hexagonal La2O3, oxygen self-interstitial next to zirconium replacing lanthanum (O_i–Zr_La), charge +2, spin 1/2, about C1 symmetry, nucleus: La with 7 O at 2.34 to 2.74 Å, 4.76 Å from the atom with the most spin; HSE (remark: the isotropic part lacks core polarization); principal ¹³⁹La hyperfine value (smallest in size) 7.02 MHz; principal ¹³⁹La hyperfine value (middle in size) 7.15 MHz; principal ¹³⁹La hyperfine value (largest in size) 17.7 MHz